* orthorhombic AlIr6Sc5 [Immm]: DFT-r2SCAN nearest neighbours (Sc–Ir) 2.70 Å, nearest neighbours (Ir–Al) 2.71 Å
* monoclinic ScCoSr2O6 [C2/m]: DFT-HSE06 sizes of the largest moments within atomic spheres (Co) 1.78 μB
* orthorhombic Cu2La2Ge3 [Cmcm]: DFT-r2SCAN interband ε2 (3 eV) 16, interband ε2 (5 eV) 11
* rhombohedral SnCr3Na3S8 [R-3m]: DFT-HSE06 calculated band gap 2.08 eV
* orthorhombic PtIrCoTi [Pmmm]: DFT-r2SCAN reflectance (450 nm) 64 %, reflectance (550 nm) 60 %, reflectance (633 nm) 60 %, reflectance (650 nm) 59 %
* triclinic C11H15N3OS [P-1]: DFT-HSE06 calculated least direct gap 3.73 eV, calculated band gap with spin-orbit coupling 3.73 eV
* triclinic C10H12ClCuNO4 [P-1]: r2SCAN+rVV10 volume 9.5 Å³/atom
* hexagonal GaFe6Ge [P-6m2]: DFT-r2SCAN nearest neighbours (Fe–Fe) 2.48 Å, nearest neighbours (Fe–Ga) 2.58 Å, nearest neighbours (Fe–Ge) 2.58 Å